DFT results

formula	symmetry	system	method	remark	E$_{surf}$ [J/m2]
Ti$_2$NbN$_3$(001) surface	Immm	18.2 Å thin film	PBE	doubtful: it includes the strain energy of another functional's geometry	2.5
MgZnO2	Cmmm	(100) surface, 7.9 Å film	PET-OMat-S (machine-learned potential)	-	2.5
SrLi4CTe	R3m	(11-20) surface, 4.3 Å film	LDA	doubtful: the cells may differ in a second way, such as a distortion that only some of them made, so their differences needn't come from the stated change	0.5
WMoIn2As2	C2/m	(100) surface, 14.0 Å film	PBE	doubtful: it includes the strain energy of another functional's geometry	0.2
monoclinic HfO$_2$(010) surface	P2$_1$/c	5.2 Å thin film	PET-OMat-S (machine-learned potential)	-	2.4
WGe2	I4/mmm	(001) surface, 8.2 Å film	PBEsol	-	1.8
tistarite (Ti$_2$O$_3$)	-	(0001) face, 9.3 Å thin film	LDA	doubtful: it includes the strain energy of another functional's geometry	2.2
RuNiGeSi(100) surface	P2$_1$	9.4 Å thin film	PBEsol	doubtful: it includes the strain energy of another functional's geometry	1.8
GaN(10$\bar{1}$0) surface	-	5.5 Å thin film	PBEsol	-	1.6
WMoN(110) surface	I4$_1$md	7.5 Å thin film	LDA	doubtful: it includes the strain energy of another functional's geometry	3.2
CsCl-type CsI	Pm-3m	(110) surface, 15.9 Å film	PET-OMAD-S (machine-learned potential)	-	0.1
V$_2$W$_3$(110) surface	C2/m	4.1 Å thin film	PET-OMat-S (machine-learned potential)	-	3.0